Computed values

SevenNet-0 (machine-learned potential) run on CoHf₂Si₂ (space group #12) finished: mean atomic volume = 15.6 Å^3/atom
PET-MAD-S 1.6 (machine-learned potential) run on Cu₃GePd₄ (space group #139) finished: mean atomic volume = 13.5 Å^3/atom
DFT (PBEsol) run on Co₂Pt₂Rh (space group #12) finished: ΔEf = -0.02 eV per atom
MS0 run on As₄Zr₃ (space group #220) (remark: doubtful: it includes the strain energy of another functional's geometry) finished: ΔEf = -1.01 eV per atom
HSE06 hybrid DFT run on B₅BiP₂Sb₂ (space group #160) finished: computed min. direct gap = 0.880 eV
r2SCAN meta-GGA run on Y2Mn3CoGa4 (space group P-4m2), on the lattice of Y2Mn3CoSi4 finished: near-Fermi-level density of states (DOS, window half-width ≈ 0.2 eV) = 0.544 states/eV per atom, near-EF spin polarization = -23.40 %, maximum site-projected spin moment = 3.248 μ_B
r²SCAN+D3(BJ) run on O₁₁Sc₂Si₄ (space group #2) finished: mean atomic volume = 14.3 Å^3/atom
r²SCAN+D3(BJ) run on CaPS3 (space group R-3) finished: effective mass of electrons = 0.92 m_e
HSE06+D3(BJ) run on SnMo2S3Se3 (space group P3m1) finished: computed band gap = 0.00 eV
r²SCAN+SOC run on NbZrInAl (space group P4mm) (remark: doubtful) finished: average vF = 4.270 10⁵ m/s
r2SCAN meta-GGA run on Hf₅Ir₄Rh (space group #123) finished: near-Fermi-level density of states (DOS, window half-width ≈ 0.2 eV) = 0.706 states/eV per atom
M06-SX run on HgI (space group #186), at 0.5 GPa (remark: doubtful) finished: near-Fermi-level density of states (DOS, window half-width ≈ 0.2 eV) = 0.432 states/eV per atom, average vF = 6.660 10⁵ m/s